DFT results

[one-shot HSE06 on r2SCAN+rVV10 orbitals and geometries] a free-standing (101) film of 6 cation layers cut from anatase (I41/amd) TiO2, bare (remark: this method missed its lab check; the k-mesh can miss a band edge): average bulk-referenced IP of the two surfaces = 8.43 eV